- a-InGaZnO4 model prepared by cooling at 270 K/ps, O atom (bonded to 1 Ga and 3 Zn at 1.92 to 2.31 Å), undefected host, quenched structure no. 8: HSE06 on r2SCAN geometries (remark: such values missed their lab check; a learned potential made the glass) ¹⁷O C_Q -3.06 MHz